Computed values

PdCo₄ [R3̄m, no. 166], (112̄0) facet, slab thickness = 8.9 Å | r2SCAN | net magnetic moment μ 1.59 μ_B/atom
Bi₂FeF₈ [C2/m, no. 12] | revPBE0 | net magnetic moment μ 0.36 μ_B/atom
VO2 [Pbca] | WC | net magnetic moment μ 0.33 μ_B/atom
Ni₂PdFe₂Mn [P4/mmm, no. 123] | PBEsol | net magnetic moment μ 1.76 μ_B/atom
NiV2O6 [Amm2], (010) surface, 5.3 Å film | PBEsol | net magnetic moment μ 0.22 μ_B/atom
NbCr2Se5S [Cm] | HSE06 | net magnetic moment μ 0.60 μ_B/atom
CuCsF₃ [P4/mbm, no. 127], (100) facet, slab thickness = 6.4 Å | LDA | net magnetic moment μ 0.00 μ_B/atom
NiCo₂AgF₈, (010) film, roughly 10 angstroms thick, using the ordered phase's crystallographic axes, outermost fluorine atoms replaced by chlorine | PBEsol | net magnetic moment μ 0.75 μ_B/atom
Fe₅V₄Nb [P4/mmm, no. 123] | WC | net magnetic moment μ 0.16 μ_B/atom
CrTl₂F₆ [P3̄m1, no. 164] | PBEsol | net magnetic moment μ 0.22 μ_B/atom
Ga₂Mn₂Si [P3̄m1, no. 164], (0001) facet, slab thickness = 10.0 Å | PBEsol | net magnetic moment μ 0.77 μ_B/atom
PtRh₂Mn₃ [P3̄m1, no. 164], (101̄0) facet, slab thickness = 7.4 Å | r2SCAN | net magnetic moment μ 2.41 μ_B/atom
MnK₂I₆ [Fm3̄m, no. 225] | r2SCAN | net magnetic moment μ 0.35 μ_B/atom
Fe2Zr3Si4 [C2/m], (010) surface, 5.8 Å film | LDA | net magnetic moment μ 0.36 μ_B/atom
MoIr, (110) film, about 10 Å thick ({100} on the underlying cubic axes), with Co for the outermost Ir | vdW-DF-cx (remark: doubtful) | net magnetic moment μ 0.10 μ_B/atom
ReTl₂Cl₂Br₄ [C2/m, no. 12], (110) facet, slab thickness = 11.5 Å | HISS (remark: not the ground state) | net magnetic moment μ 0.33 μ_B/atom
FeSr₂O₃ [Immm, no. 71], (010) facet, slab thickness = 7.6 Å | PBEsol | net magnetic moment μ 0.50 μ_B/atom
Ti2CoGa3 [P63/mmc], (10-10) surface, 13.0 Å film | PBEsol | net magnetic moment μ 0.22 μ_B/atom
Co₂CaBaO₅ [P4/mmm, no. 123] | PBEsol | net magnetic moment μ 0.38 μ_B/atom
Fe₅Si [P3̄m1, no. 164] | r2SCAN+SOC | net magnetic moment μ 1.92 μ_B/atom
Cs2PuO2Br4 [C2/m] | PBEsol | net magnetic moment μ 0.22 μ_B/atom
Fe₅C₂ [C2/c, no. 15], (001) facet, slab thickness = 4.9 Å | PBEsol | net magnetic moment μ 1.36 μ_B/atom
SnVPtS6 [Cm] | r2SCAN+D3(BJ) | net magnetic moment μ 0.11 μ_B/atom
Pu2Pd2In [P4/mbm], (100) surface, 11.1 Å film | LDA (remark: not the ground state) | net magnetic moment μ 2.15 μ_B/atom
Fe₂BaH₆ [P6/mmm, no. 191], (101̄1) facet, slab thickness = 6.2 Å | HISS | net magnetic moment μ 0.64 μ_B/atom
Ru₂NpSi₂ [I4/mmm, no. 139] | v2-sregTM | net magnetic moment μ 0.70 μ_B/atom
FePd2O6 [P-31m] | r2SCAN | net magnetic moment μ 0.44 μ_B/atom
Co₅Ir₄ [I4/mmm, no. 139] | r2SCAN+rVV10 | net magnetic moment μ 1.09 μ_B/atom
CmO2 [Fm-3m], (311) surface, 9.7 Å film | HSE06 | net magnetic moment μ 2.00 μ_B/atom
MnBaP [P4/nmm, no. 129], (100) facet, slab thickness = 7.5 Å | r2SCAN | net magnetic moment μ 0.67 μ_B/atom
MnCrSb₂O₈ [Cmmm, no. 65] | HSE06 (remark: not the ground state) | net magnetic moment μ 0.58 μ_B/atom
Pt₅Fe [P4/mmm, no. 123] | LDA | net magnetic moment μ 0.55 μ_B/atom